First-principles data

* orthorhombic BaRbBr3 [Pmmn], (100) surface, film thickness 7.3 Å: r2SCAN electron affinity 1.2 eV
* monoclinic GaZnCuSe3 [Cm], (010) surface, film thickness 7.9 Å: r2SCAN electron affinity 3.7 eV
* monoclinic SbP5 [P21/m], (001) surface, film thickness 10.8 Å: PBEsol+D3(BJ) electron affinity 4.5 eV
* tetragonal MgRbSb [P4/nmm], (100) surface, film thickness 21.8 Å: WC electron affinity 2.5 eV
* monoclinic TiLu2MgO6 [P21/c], (010) surface, film thickness 8.3 Å: r2SCAN electron affinity 2.7 eV
* SnTi2Hf2S10, point defect Te_S (next to 1 Sn and 2 Ti) in a sheet, sublattice concentration 1/30: WC electron affinity 5.7 eV
* triclinic AuSbS2 [P-1], (001) surface, film thickness 11.9 Å: HSE12 electron affinity 4.1 eV
* AcHO2 [P21], (100) surface, 12.7 Å film: optB86b-vdW electron affinity 1.8 eV
* TaWReS6, sheet: rev-vdW-DF2 electron affinity 4.7 eV
* Ga3N2P [P3m1], (11-20) surface, 10.2 Å film: r2SCAN+D3(BJ)-ATM electron affinity 4.3 eV
* monoclinic In2F3 [C2/m], (010) surface, film thickness 6.5 Å: AM05 electron affinity 4.0 eV
* MnSn2O2Cl2 [C2/m], sheet, 2 layers: vdW-DF-cx (remark: not the ground state) electron affinity 3.7 eV
* tetragonal magnesium difluoride, (101) surface, film thickness 12.8 Å: r2SCAN+D4 electron affinity 1.7 eV
* In3GaPAs3 [Cm], (010) surface, 8.4 Å film: HSEsol electron affinity 3.8 eV
* trigonal In2ScN3 [P3m1], (11-20) surface, film thickness 5.2 Å: r2SCAN electron affinity 3.7 eV
* rhombohedral ZrSHBr [R3m], two-dimensional structure, 1L: LDA (remark: doubtful) electron affinity 4.8 eV